{"compound": "Cs2NH5", "space_group": "Cm", "system": "(010) facet, 6.6 Å film", "method": "PBEsol", "surface energy [J/m2]": 0.17}
{"compound": "TiV", "space_group": "P4/nmm", "system": "(001) facet, 12.9 Å film", "method": "MACE-MPA-0 (machine-learned potential)", "surface energy [J/m2]": 1.47}
{"compound": "Ti2Pt3Cu3", "space_group": "R32", "system": "(10-10) surface, 4.0 Å film", "method": "r²SCAN", "surface energy [J/m2]": 1.80}
{"compound": "Ta8Au", "space_group": "I4/mmm", "system": "(001) facet, 3.4 Å film", "method": "HSE06", "remark": "doubtful: it includes the strain energy of another functional's geometry", "surface energy [J/m2]": 2.86}
{"compound": "VPt4", "space_group": "I4/m", "system": "(110) facet, 13.0 Å film", "method": "PET-OMat-S (machine-learned potential)", "surface energy [J/m2]": 2.06}
{"compound": "Hf6ZnSn2", "space_group": "P-62m", "system": "(10-10) surface, 13.2 Å film", "method": "r²SCAN", "surface energy [J/m2]": 1.93}
{"compound": "BaCF", "space_group": "C2/m", "system": "(010) facet, 10.8 Å film", "method": "r2SCAN+rVV10", "surface energy [J/m2]": 0.67}
{"compound": "CaCu8As4", "space_group": "I4/m", "system": "(101) facet, 3.6 Å film", "method": "SevenNet-0 (machine-learned potential)", "surface energy [J/m2]": 0.76}
{"compound": "SrCaAuAg", "space_group": "F-43m", "system": "(110) facet, 5.2 Å film", "method": "HSE06", "remark": "doubtful: it includes the strain energy of another functional's geometry", "surface energy [J/m2]": 0.44}
{"compound": "PtCoGe", "space_group": "P3m1", "system": "(11-20) facet, 4.0 Å film", "method": "SevenNet-l3i5 (machine-learned potential)", "surface energy [J/m2]": 1.30}
{"compound": "La2Y2Ge2O", "space_group": "I4/mmm", "system": "(100) facet, 4.5 Å film", "method": "MACE-MPA-0 (machine-learned potential)", "surface energy [J/m2]": 0.77}
{"compound": "Ta5Ru", "space_group": "Cmmm", "system": "(010) facet, 13.7 Å film", "method": "r²SCAN", "surface energy [J/m2]": 2.83}
{"compound": "barium carbide", "space_group": "C2/c", "system": "(010) facet, 9.4 Å film", "method": "PBEsol", "surface energy [J/m2]": 0.67}
{"compound": "La2NiAl4Ge2", "space_group": "I4/mmm", "system": "(101) facet, 8.3 Å film", "method": "r²SCAN", "surface energy [J/m2]": 1.15}
{"compound": "Cr2Hf2C3", "space_group": "C2/m", "system": "(001) surface, 4.8 Å film", "method": "HSE06", "remark": "doubtful: it includes the strain energy of another functional's geometry", "surface energy [J/m2]": 1.87}
{"compound": "ScNi2P2", "space_group": "I4/mmm", "system": "(100) surface, 7.4 Å film", "method": "r²SCAN", "surface energy [J/m2]": 1.66}
{"compound": "LaYAsSb", "space_group": "R3m", "system": "(11-20) facet, 8.6 Å film", "method": "PBEsol", "surface energy [J/m2]": 1.15}
{"compound": "VPt4Pd2", "space_group": "C2/m", "system": "(110) facet, 7.0 Å film", "method": "PBEsol", "surface energy [J/m2]": 2.20}
{"compound": "RbKCdO2", "space_group": "I4mm", "system": "(110) facet, 11.3 Å film", "method": "SevenNet-l3i5 (machine-learned potential)", "surface energy [J/m2]": 0.13}
{"compound": "ordered AgTe0.5SSe0.5", "space_group": "Cmc2_1", "system": "(010) facet, 8.4 Å film", "method": "HSE06", "surface energy [J/m2]": 0.03}
{"compound": "α-gallium(III) oxide", "space_group": "R-3c", "system": "(11-20) facet, 5.0 Å film", "method": "LDA", "remark": "doubtful: it includes the strain energy of another functional's geometry", "surface energy [J/m2]": 1.72}
{"compound": "TiNb2Mo3", "space_group": "Amm2", "system": "(110) surface, 7.8 Å film", "method": "vdW-DF3-opt2", "remark": "doubtful: it includes the strain energy of another functional's geometry", "surface energy [J/m2]": 2.96}
{"compound": "FePdNi4", "space_group": "C2/m", "system": "(110) facet, 12.8 Å film", "method": "OFR2", "remark": "doubtful: it includes the strain energy of another functional's geometry", "surface energy [J/m2]": 2.45}
{"compound": "LaPdZnGe2", "space_group": "I-4m2", "system": "(100) facet, 6.3 Å film", "method": "MS-PBEl", "remark": "doubtful: it includes the strain energy of another functional's geometry", "surface energy [J/m2]": 1.25}